amorphous phase of In-Ga-Zn-O with 1:1:4 cation stoichiometry, In atom (bonded to 5 O; 3.99 Å from the defect) at interstitial H (charge -1; as H on metal; nearest metals Zn at 1.7 Å, Zn at 1.8 Å, Zn at 2.4 Å, Zn at 2.6 Å and Zn at 2.6 Å)
functional: LAK on r2SCAN geometries
remark: such values missed their lab check, which had only other elements; a learned potential made the glass; usually not the lowest form at this charge
¹¹⁵In C_Q: -198 MHz

InGaZnO4 quenched into the amorphous state at 3 K ps⁻¹, In atom (bonded to 5 O; to 6 O without the defect; 2.72 Å from the defect) at interstitial H (charge -1; as a hydroxyl; nearest metals Zn at 2.3 Å, Zn at 2.6 Å, Zn at 2.6 Å, In at 2.7 Å and Zn at 2.9 Å)
functional: LAK on r2SCAN geometries
remark: such values missed their lab check, which had only other elements; a learned potential made the glass; metals trap two of the electrons, and in HSE06 such forms are almost never as stable as charge +1; includes a lasting rearrangement of the glass; the sign means little, as η is near 1
¹¹⁵In C_Q: 151 MHz

amorphous In-Ga oxide (In:Ga = 3:1), In atom (bonded to 6 O at 2.06 to 2.25 Å), defect-free, quenched sample 1
functional: HSE06 on r2SCAN geometries
remark: such values missed their lab check, which had only other elements; a learned potential made the glass; the sign means little, as η is near 1
¹¹⁵In C_Q: 181 MHz

amorphous In-Ga-Zn oxide (In:Ga:Zn = 3:1:2), In atom (neighbours O at 2.02, 2.07, 2.08, 2.22 and 2.33 Å; nearest metal Zn at 2.99 Å; 2.72 Å from the defect) at interstitial H (charge +1; as a hydroxyl; nearest metals In at 2.6 Å, In at 2.7 Å, In at 2.7 Å, Zn at 2.9 Å and Ga at 3.0 Å)
functional: LAK on r2SCAN geometries
remark: such values missed their lab check, which had only other elements; a learned potential made the glass; the structure isn't a minimum in HSE06
¹¹⁵In C_Q: 194 MHz
EFG asymmetry parameter η: 0.69

a-In-Zn-O (cation ratio In:Zn = 1:3), In atom (bonded to 6 O at 2.12 to 2.26 Å), pristine structure from quench run 4
functional: r2SCAN with semicore states
remark: such values missed their lab check, which had only other elements; a learned potential made the glass
¹¹⁵In C_Q: 177 MHz

amorphous In-Ga-Zn oxide (In:Ga:Zn = 4:2:3), In atom (with a share of the trapped electrons; neighbours O at 2.16, 2.18, 2.24, 2.25 and 2.28 Å; nearest metal In at 2.80 Å; 4.8 Å from the defect) at interstitial H (charge -1; as a hydroxyl; nearest metals In at 2.6 Å, In at 2.7 Å, In at 2.8 Å, In at 2.8 Å and Zn at 3.1 Å)
functional: HSE06 on r2SCAN geometries
remark: such values missed their lab check, which had only other elements; a learned potential made the glass; it may ionize in a larger cell; metals trap two of the electrons, and in HSE06 such forms are almost never as stable as charge +1; includes a lasting rearrangement of the glass
¹¹⁵In C_Q: -133 MHz
EFG asymmetry parameter η: 0.44

amorphous In-Zn oxide (In:Zn = 2:1), In atom (bonded to 5 O at 2.10 to 2.28 Å), defect-free, quenched sample 2
functional: r2SCAN
remark: such values missed their lab check, which had only other elements; a learned potential made the glass
¹¹⁵In C_Q: 303 MHz
EFG asymmetry parameter η: 0.63

amorphous phase of In-Ga-Zn-O with 1:3:2 cation stoichiometry, In atom (with a share of the trapped electrons; neighbours O at 2.12, 2.15, 2.20 and 2.25 Å; nearest metal Ga at 2.64 Å; 2.21 Å from the defect) at an O vacancy (charge 0; the missing O was bonded to 3 In and 1 Ga; nearest metals Ga at 1.7 Å, In at 2.2 Å, In at 2.5 Å, In at 2.6 Å and Zn at 3.1 Å)
functional: LAK on r2SCAN geometries
remark: such values missed their lab check, which had only other elements; a learned potential made the glass
¹¹⁵In C_Q: 227 MHz
EFG asymmetry parameter η: 0.10

amorphous In-Ga-Zn oxide (In:Ga:Zn = 10:1:1), In atom (bonded to 5 O; to 6 O without the defect; 3.40 Å from the defect) at interstitial H (charge -1; as a hydroxyl; nearest metals In at 2.6 Å, In at 2.6 Å, In at 2.6 Å, In at 2.7 Å and In at 3.4 Å)
functional: HSE06 on r2SCAN geometries
remark: such values missed their lab check, which had only other elements; a learned potential made the glass; it may ionize in a larger cell; metals trap two of the electrons, and in HSE06 such forms are almost never as stable as charge +1
¹¹⁵In C_Q: -151 MHz

amorphous phase of In-Ga-Zn-O with 3:1:1 cation stoichiometry, In atom (bonded to 5 O; 3.57 Å from the defect) at an O vacancy holding one H (charge -1; as H on metal; the missing O was bonded to 2 In and 1 Ga; nearest metals Ga at 1.9 Å, In at 2.2 Å, In at 2.5 Å, In at 3.5 Å and In at 3.7 Å)
functional: HSE06 on r2SCAN geometries
remark: such values missed their lab check, which had only other elements; a learned potential made the glass; it may ionize in a larger cell; metals trap two of the electrons, and in HSE06 such forms are almost never as stable as charge +1
¹¹⁵In C_Q: 207 MHz

amorphous In-Ga-Zn oxide (In:Ga:Zn = 1:1:2), In atom (bonded to 4 O and 1 H; to 4 O without the defect; 1.93 Å from the defect) at interstitial H (charge -1; as H on metal; nearest metals Zn at 1.8 Å, In at 1.9 Å, Zn at 2.9 Å, Ga at 3.0 Å and Zn at 3.2 Å)
functional: HSE06 on r2SCAN geometries
remark: such values missed their lab check, which had only other elements; a learned potential made the glass; usually not the lowest form at this charge
¹¹⁵In C_Q: 148 MHz

amorphous In-Zn oxide (In:Zn = 5:1), In atom (bonded to 5 O; 2.43 Å from the defect) at an O vacancy holding one H (charge -1; as H on metal; the missing O was bonded to 3 In; nearest metals In at 1.9 Å, In at 2.0 Å, In at 2.4 Å, In at 2.7 Å and Zn at 4.0 Å)
functional: r2SCAN
remark: such values missed their lab check, which had only other elements; a learned potential made the glass; the structure isn't a minimum in HSE06; it may ionize in a larger cell; metals trap two of the electrons, and in HSE06 such forms are almost never as stable as charge +1
¹¹⁵In C_Q: 259 MHz
EFG asymmetry parameter η: 0.42

amorphous phase of In-Ga-Zn-O with 5:1:3 cation stoichiometry, In atom (bonded to 6 O at 2.12 to 2.21 Å), pristine structure from quench run 1
functional: HSE06 on r2SCAN geometries
remark: such values missed their lab check, which had only other elements; a learned potential made the glass
¹¹⁵In C_Q: -178 MHz

amorphous In2O3, In atom (bonded to 5 O; to 6 O without the defect; 2.74 Å from the defect) at an O vacancy (charge +2; the missing O was bonded to 4 In; nearest metals In at 2.1 Å, In at 2.2 Å, In at 2.3 Å, In at 2.7 Å and In at 3.5 Å)
functional: HSE06 on r2SCAN geometries
remark: such values missed their lab check, which had only other elements; a learned potential made the glass; the structure isn't a minimum in HSE06; includes a lasting rearrangement of the glass
¹¹⁵In C_Q: 252 MHz

amorphous phase of In-Ga-Zn-O with 2:1:2 cation stoichiometry, In atom (bonded to 5 O; 3.95 Å from the defect) at interstitial H (charge -1; as a hydroxyl; nearest metals Zn at 2.4 Å, Zn at 2.4 Å, Zn at 2.6 Å, In at 2.9 Å and In at 3.0 Å)
functional: HSE06 on r2SCAN geometries
remark: such values missed their lab check, which had only other elements; a learned potential made the glass; it may ionize in a larger cell; metals trap two of the electrons, and in HSE06 such forms are almost never as stable as charge +1; includes a lasting rearrangement of the glass
¹¹⁵In C_Q: -294 MHz

amorphous In-Ga-Zn oxide (In:Ga:Zn = 2:1:1), In atom (bonded to 5 O; to 6 O without the defect; 3.76 Å from the defect) at an O vacancy (charge +2; the missing O was bonded to 2 In and 1 Ga; nearest metals In at 2.3 Å, Ga at 2.4 Å, In at 2.4 Å, In at 2.7 Å and Ga at 3.5 Å)
functional: LAK on r2SCAN geometries
remark: such values missed their lab check, which had only other elements; a learned potential made the glass; includes a lasting rearrangement of the glass
¹¹⁵In C_Q: 248 MHz

a-In-Zn-O (cation ratio In:Zn = 1:5), In atom (bonded to 6 O; 3.77 Å from the defect) at an O vacancy (charge 0; the missing O was bonded to 1 In and 3 Zn; nearest metals Zn at 1.7 Å, Zn at 1.8 Å, Zn at 2.1 Å, In at 2.2 Å and Zn at 2.9 Å)
functional: HSE06 on r2SCAN geometries
remark: such values missed their lab check, which had only other elements; a learned potential made the glass; it may ionize in a larger cell; the sign means little, as η is near 1
¹¹⁵In C_Q: 213 MHz

amorphous phase of In-Ga-Zn-O with 4:1:1 cation stoichiometry, In atom (bonded to 5 O; to 6 O without the defect; 2.67 Å from the defect) at an O vacancy holding one H (charge -1; as H on metal; the missing O was bonded to 2 In, 1 Ga and 1 Zn; nearest metals Zn at 1.8 Å, In at 1.8 Å, Zn at 2.5 Å, In at 2.7 Å and In at 3.5 Å)
functional: r2SCAN
remark: such values missed their lab check, which had only other elements; a learned potential made the glass; it may ionize in a larger cell; metals trap two of the electrons, and in HSE06 such forms are almost never as stable as charge +1
¹¹⁵In C_Q: 205 MHz
EFG asymmetry parameter η: 0.07

amorphous phase of In-Ga-Zn-O with 1:3:6 cation stoichiometry, In atom (bonded to 4 O; to 5 O without the defect; 3.06 Å from the defect) at an O vacancy holding two H (charge +2; as one H on metal and a hydroxyl; the missing O was bonded to 1 In, 1 Ga and 2 Zn; nearest metals Ga at 1.9 Å, Zn at 2.0 Å, Zn at 2.2 Å, In at 3.1 Å and Ga at 3.5 Å)
functional: HSE06 on r2SCAN geometries
remark: such values missed their lab check, which had only other elements; a learned potential made the glass; the sign means little, as η is near 1
¹¹⁵In C_Q: -357 MHz

a-In-Ga-O (cation ratio In:Ga = 1:1), In atom (bonded to 5 O and 1 H; to 6 O without the defect; 1.97 Å from the defect) at an O vacancy holding two H (charge 0; as two H on metals; the missing O was bonded to 1 In and 2 Ga; nearest metals Ga at 1.8 Å, In at 2.1 Å, Ga at 2.9 Å, Ga at 3.0 Å and Ga at 3.3 Å)
functional: r2SCAN
remark: such values missed their lab check, which had only other elements; a learned potential made the glass; includes a lasting rearrangement of the glass; the sign means little, as η is near 1
¹¹⁵In C_Q: -206 MHz
EFG asymmetry parameter η: 0.98

amorphous phase of In-Ga-Zn-O with 2:3:1 cation stoichiometry, In atom (with a share of the trapped electrons; neighbours O at 2.32, 2.38 and 2.38 Å; nearest metal In at 3.21 Å; 2.25 Å from the defect) at an O vacancy holding one H (charge -1; as H on metal; the missing O was bonded to 2 In and 1 Ga; nearest metals Ga at 1.8 Å, In at 2.2 Å, In at 2.2 Å, Ga at 3.4 Å and In at 3.5 Å)
functional: LAK on r2SCAN geometries
remark: such values missed their lab check, which had only other elements; a learned potential made the glass; it may ionize in a larger cell; metals trap two of the electrons, and in HSE06 such forms are almost never as stable as charge +1; includes a lasting rearrangement of the glass
¹¹⁵In C_Q: -228 MHz
EFG asymmetry parameter η: 0.26

amorphous phase of In-Ga-Zn-O with 5:1:6 cation stoichiometry, In atom (bonded to 5 O; 2.88 Å from the defect) at interstitial H (charge +1; as a hydroxyl; nearest metals Zn at 2.6 Å, In at 2.7 Å, In at 2.7 Å, In at 2.9 Å and Zn at 2.9 Å)
functional: LAK on r2SCAN geometries
remark: such values missed their lab check, which had only other elements; a learned potential made the glass
¹¹⁵In C_Q: -217 MHz

a-In-Ga-O (cation ratio In:Ga = 2:1), In atom (bonded to 6 O at 2.08 to 2.25 Å), pristine structure from quench run 2
functional: LAK on r2SCAN geometries
remark: such values missed their lab check, which had only other elements; a learned potential made the glass
¹¹⁵In C_Q: -160 MHz